Computed values

compound; space group; system; method; average electron effective mass [m_e]
Al3Ga3S6TeSe2; No. 8; +3% biaxial strain in the (001) plane; DFT (LDA); 0.23
Li2MgSiS4; No. 82; -1% biaxial strain in the (001) plane; DFT-PBEsol; 0.50
Li4OBr2; No. 139; -1% biaxial strain in the (110) plane; AM05; 0.42
YScTl2Se4 (yttrium scandium thallium selenide); No. 10; -; DFT-PBEsol; 0.71